Computed values

crystal  symmetry  method  result
Au2Zn3  Fdd2  r²SCAN  L* (CIELAB colour) 89; CIELAB a* -1; CIE 1976 b* coordinate -2; C* 2
Ca2Au3Al  Cm  r²SCAN  K_0 72 GPa
Hf2CuAl3  Cm  r²SCAN  nearest-neighbour Cu–Al distance 2.43 Å; first-neighbor distance r(Al–Al) 2.55 Å; nearest-neighbour Hf–Al distance 2.86 Å
AgPuH2Cl8  P-1  r2SCAN+rVV10  Ag 4d orbital occupancy per atom 9.6; occupied Ag 4d band center relative to the valence band maximum -3.00 eV; Pu 6d orbital occupancy per atom 2.3; Pu 5f orbital occupancy per atom 4.9; occupied Pu 5f band center relative to the valence band maximum -1.06 eV; H 1s orbital occupancy per atom 0.4